Simulation summary

crystal  space group  system  functional  vacuum work function [eV]
Ti2Pt2AlSb  I-42d  (112) surface, ending in AlSb over Pt  r²SCAN  4.78
(131) Zr6C2O3N surface  C2/m  Zr6C2O3N termination above Zr6C2O3N  r²SCAN  2.12
(011) Fe3C-type Pt3Si surface  -  Pt termination above PtSi  r²SCAN  5.26
(10-11) Ni5Pr surface  P6/mmm  half a plane of Ni termination above PrNi2  r²SCAN  3.55
(101) MoSi2-type PdZr2 surface  I4/mmm  half a plane of Pd termination above Zr  r²SCAN  3.87
(10-10) Al9NiCa surface  P63/mmc  2 Ca termination above Al  r²SCAN  3.01
(110) Cu2Sr2O5 surface  Pbam  O termination above Cu  r²SCAN  4.77
LaMg3Rh  P21/m  (10-1) surface, ending in La over 2 Mg  r²SCAN  3.11
(10-10) SnCdEu surface  P63mc  2 Eu termination above CdSn  r²SCAN  2.30
Sr3Ag4Sb4  Immm  (001) surface, ending in half a plane of SrSb2 over Sr  r²SCAN+rVV10  4.55
(111) AlMnRu2 surface  Fm-3m  half a plane of Mn termination above Ru  r²SCAN  4.05
(10-12) CuErGe surface  P63mc  Cu termination above Ge and 2 Er  r²SCAN  3.64
TbPt2Sn  P63/mmc  (0001) surface, ending in Tb over Pt  r²SCAN  2.26
(10-12) IrPtNiO6 surface  P-31c  2 O termination above 2 O and PtIr  r²SCAN  6.15
(011) Ga3Co13 surface  Amm2  Co3Ga termination above 4 Co  r²SCAN  4.37
(10-10) Ni2YLaP2 surface  P-3m1  Ni (out of NiP) termination above P (out of NiP) and LaY  r²SCAN  3.55
(210) Ir4Sc5Si10 surface  P4/mbm  half a plane of Si termination above ScIr (out of ScIr2), Si, ScSi, ScSi, half a plane of Si and Si  r²SCAN  4.52
(110) Fe2Ba2N3 surface  Cmce  Ba termination above Fe  r²SCAN  2.35
(10-10) GaFe3Ge2 surface  P6/mmm  FeGa termination above Ge  r²SCAN  4.48
(10-12) PbAgNd surface  P63mc  half a plane of Ag termination above Pb and 2 Nd  r²SCAN  3.40
half-Heusler TiIrSb  F-43m  (111) surface, ending in Ti over Ir  r²SCAN  3.67
(011) Ir3RuO8 surface  Immm  2 O termination above RuIr  r²SCAN  5.81
(101) CuZr2Sb3 surface  P-4m2  Sb termination above Cu  r²SCAN  4.69
ScAu2In  Fm-3m  (111) surface, ending in half a plane of In over Au  r²SCAN  4.48